DFT results

orthorhombic Ni2Ge, dilute Y solute | r²SCAN (remark: it replaces Ge) | dissolution energy at saturation: 2.75 eV | volume change ΔV: 12.3 Å³ per solute atom
monoclinic ZrO2 in P2_1/c, vacancy-nitrogen pair (Va(O)–N(O)) | r²SCAN (remark: N_O–v_O(+6) may not be converged) | metastable (+6/+5) thermodynamic transition level above the valence band edge: 0.55 eV
L10 CoNi in P4/mmm, (100) surface, ending in half a plane of Co over Ni | r²SCAN | direction-averaged surface stress (tensile positive): 2.0 N/m
triclinic Rb2Li2SiO4 in P-1, vacant silicon site (Va(Si)) | r²SCAN with HSE06 band edges (remark: further charges may be stable) | number of unpaired electrons per defect of charge -4: 0.00
β-Ga2Se3 in Cc, selenium antisite on the gallium site (Se(Ga)), 4a (0.03, 0.25, 0.5) | r²SCAN with HSE06 band edges | number of unpaired electrons per defect of charge +3: 0.00 | number of unpaired electrons per defect of charge +1: 0.00 | number of unpaired electrons per defect of charge 0: 1 | number of unpaired electrons per defect of charge -1: 0.00 | number of unpaired electrons per defect of charge -2: 1 | number of unpaired electrons per defect of charge -3: 0.00
tetragonal NaZnP in P4/nmm, promethium atom occupying a sodium lattice site (Pm(Na)), defect formation energy minimized over growth conditions | r²SCAN with HSE06 band edges (remark: further charges may be stable) | defect formation energy at mid-gap: 1.85 eV
chalcopyrite AgGaSe2 in I-42d, (101) surface, Ag termination above Se, from the bulk band edges | r²SCAN | EA: 4.62 eV
orthorhombic MgHg2S3 in Cmc2_1, (110) surface, HgS termination above HgS, from the bulk band edges | HSE | EA: 4.12 eV
cubic Li2PtH6 in Fm-3m, vacant hydrogen site (Va(H)) | r²SCAN with HSE06 band edges | PL band width W(300 K) for hole capture by the 0 state: 0.80 eV
orthorhombic LaMg4Co in Pmma, (001) surface, Co termination above 2 Mg | r²SCAN | work function: 3.57 eV
Sr2AgGe3 in Fmmm, neutral Ag vacancy, Ag-rich | r²SCAN | energy of formation: 0.50 eV
monoclinic TmMoO4F in C2/m, molybdenum antisite on the thulium site (Mo(Tm)) | r²SCAN with HSE06 band edges (remark: further charges may be stable) | number of unpaired electrons outside 4f shells in charge state +3: 0.00 | number of unpaired electrons outside 4f shells in charge state +2: 1 | number of unpaired electrons outside 4f shells in charge state +1: 2 | number of unpaired electrons outside 4f shells in charge state 0: 3
zircon-type ScVO4 in I41/amd, Mo on V's site | r²SCAN with HSE06 band edges (remark: further charges may be stable) | PL band width W(300 K) for hole capture by the 0 state: 0.72 eV
MgTi2O2(PO4)2 in P21/c, Ti vacancy | r²SCAN with HSE06 band edges | number of unpaired electrons per defect of charge -4: 0.00
rhombohedral MgAl2TiO6 in R3, beryllium atom occupying an aluminum lattice site (Be(Al)), 3a (0, 0, 0.21) | r²SCAN with HSE06 band edges | FWHM at 300 K of the luminescence from electron capture by a centre of charge 0: 0.74 eV
trigonal TmAcWO6 in P312, zirconium atom occupying an actinium lattice site (Zr(Ac)) | r²SCAN with HSE06 band edges (remark: further charges may be stable; 4f levels left out) | (+1/0) thermodynamic transition level above the valence band edge: 3.67 eV | (+1/0) thermodynamic transition level below the conduction band edge: 1.00 eV
rhombohedral Bi2Se3 in R-3m, magnesium atom occupying a bismuth lattice site (Mg(Bi)) | HSE | (0/-1) thermodynamic transition level above the valence band edge: 0.00 eV | (0/-1) thermodynamic transition level below the conduction band edge: 0.79 eV
MnP-type WP, (001) surface, P termination above W | r²SCAN | outward shift δz of outer P atoms with respect to mid-slab: -0.04 Å
CaCu5-type LaCu5 in P6/mmm, (0001) surface, 3 Cu termination above LaCu2 and, on the other side, LaCu2 termination above 3 Cu | r²SCAN | surface energy γ̄ (mean of top and bottom surfaces): 1.35 J/m2 | average isotropic surface stress (positive = tensile): 1.7 N/m
Cu2BeGeS4 in I-42m, (101) surface, ending in half a plane of Be over S, from the bulk band edges | HSE | EA: 4.67 eV
InAs, potassium atom occupying an indium lattice site (K(In)), defect formation energy minimized over growth conditions | r²SCAN+rVV10 with HSE06 band edges (remark: further charges may be stable) | defect formation energy at mid-gap: 2.88 eV
Mg3V2O8 in R-3m, N on O's site, site 18h at 0.15 0.85 0.58 | r²SCAN with HSE06 band edges | FWHM at 300 K of the luminescence from electron capture by a centre of charge 0: 0.65 eV
orthorhombic W2C in Pbcn, dilute Co solute | r²SCAN (remark: it replaces W) | dissolution energy at saturation: 1.00 eV | volume change ΔV: -3.1 Å³ per solute atom | magnetic moment m of the solute: 1.4 Bohr magnetons
triclinic PdTeI2 in P-1 | r²SCAN+rVV10 | χ (monolayer): 5.21 eV | geometric thickness of one layer (without vdW radii): 7.30 Å | interlayer spacing in the crystal: 8.62 Å | nearest atom-pair distance across the interlayer gap: 3.79 Å
monoclinic NaSbS2, nickel atom occupying an antimony lattice site (Ni(Sb)), defect formation energy minimized over growth conditions | r²SCAN with HSE06 band edges | defect formation energy of the +1 charge state for EF at the valence band edge: 1.13 eV | defect formation energy of the 0 charge state for EF at the valence band edge: 0.75 eV | defect formation energy of the -1 charge state for EF at the valence band edge: 1.05 eV | defect formation energy of the -3 charge state for EF at the valence band edge: 3.73 eV
rutile SnO2 in P4_2/mnm, vacancy-fluorine pair (Va(Sn)–F(O)) | HSE (remark: F_O–v_Sn can rearrange into a lower defect; v_Sn(-4) may not be converged; v_Sn can rearrange into a lower defect) | binding energy Eb for F(O)^{+1} + Va(Sn)^{-4} ⇌ (F(O)-Va(Sn))^{-3} (positive means attraction): 2.77 eV
tetragonal MoSi in P4/nmm, (110) surface, MoSi termination above MoSi | r²SCAN | surface formation energy: 2.21 J/m2
double perovskite Ba2InNbO6, (111) surface, a half layer of In termination above BaO3 | r²SCAN | outward shift δz of outer In atoms with respect to mid-slab: -0.41 Å
inverse spinel CuGa2O4 in Imma, (100) surface, a half layer of CuO2 termination above Ga2O2 | r²SCAN | depth of empty surface states below the conduction band minimum: 0.68 eV | direction-averaged surface stress (tensile positive): 1.4 N/m
orthorhombic Sr2YAlTe5 in Cmc2_1, aluminum antisite on the yttrium site (Al(Y)) | r²SCAN+rVV10 with HSE06 band edges | PL band width W(300 K) for hole capture by the -1 state: 0.29 eV
TlBiS2 in R-3m, S on Tl's site, in the growth that favours it most | r²SCAN+rVV10 with HSE06 band edges (remark: further charges may be stable) | defect formation energy of the +3 charge state for EF at the valence band edge: 1.46 eV | defect formation energy of the +2 charge state for EF at the valence band edge: 1.30 eV | defect formation energy of the +1 charge state for EF at the valence band edge: 0.89 eV | defect formation energy of the 0 charge state for EF at the valence band edge: 1.72 eV
Ag2ZnSnS4 in I-4, Ag vacancy, site 2c at 0 0.5 0.25, in the growth that favours it most | r²SCAN with HSE06 band edges | defect formation energy at mid-gap: 0.52 eV